Calculated properties

Within r²SCAN, MgCd7O8 (P3m1, No. 156) is found to have a density ρ of 6.23 g/cm^3, a decomposition energy ΔE_d (compound minus competing phases) of 89 meV/atom and a cohesion energy of 3.38 eV per atom.

PdCrO2 delafossite was studied in r²SCAN, where its C* value in CIELAB colour space equals 3, its L* value equals 58, its CIELAB red–green component equals -3, its b* value equals -1, its lowest principal plasma energy equals 0.41 eV and its ω_p,mid/ω_p,max (principal values) equals 0.98.